DFT results

MgRu2B2 (space group P4/mbm) / DFT (r2SCAN) / volume per atom 11 Å3/atom